First-principles data

Th2SrN2F4 (I4/mmm, #139), temperature: 300 by Boltzmann equation in r²SCAN => mean κ_lat at room temperature obtained by solving the phonon Boltzmann equation with r2SCAN force constants 6.53 W m-1 K-1
FeLiO2 (Fd-3m, #227), transition: Curie by r²SCAN+U disordered spins => MFA Curie temperature from disordered spin configurations 117 K
PdBr2F (Immm, #71) by r²SCAN+rVV10 => magnetic moment 0.00 μB per atom
MgSrSi (Pnma, #62) by r²SCAN, averaged at 300 K => mean hole effective mass mh* 0.41 m₀
Ti6Li2O13 (C2/m, #12) by DFT-HSE06 => high-frequency relative permittivity 4.18, lowest zone-center optical phonon frequency 109 cm-1, highest Γ-point phonon frequency including LO–TO splitting 998 cm-1
paraelectric Nb2Bi2PbO9 by DFT-HSE06 => computed direct band gap 3.53 eV
Ta3Li2S6 (C2/m, #12), without spin polarization by optB86b-vdW => E_f -1.20 eV/atom
Au2Pd4YCa (P4/mmm, #123) by DFT-r2SCAN => average volume per atom 17.7 Å^3/atom
Bi7PdNa8Sb2 (P4/mmm, #123) by r²SCAN+rVV10 => mass density 6.94 g/cm3, decomposition energy ΔEd (compound minus competing phases) 41 meV/atom, cohesive energy Ec 2.41 eV/atom, D(EF) 0.39 per eV per atom
Tc2MoPH2 (P-6m2, #187) by DFT-r2SCAN => magnetic moment 0.00 μB per atom
K2Pd2In (P4/nmm), wavelength: 633, thickness: 10 by r²SCAN, for the best-conducting or the mean polarisation => first plasmon energy Ep (best-conducting or mean polarisation) 3.99 eV
Ni4Ho3CaB16 (I4mm, #107) by DFT-r2SCAN => average volume per atom 9.9 Å^3/atom